Q: What does DFT-PBE give for N substituting for O (next to 1 Ga and 3 Zn) in InGaZnO4 (R3m) (1 in 16)?
A: The net spin moment of the cell is 0.999 μB and the largest spin moment on one atom is 0.371 μB.

Task: estimate the DFT-PBE result for the (101) surface of Ni2B (I4/mcm) (6.4 Å film) (remark: doubtful: it includes the strain energy of another functional's geometry).
Answer: surface energy 2.2 J/m2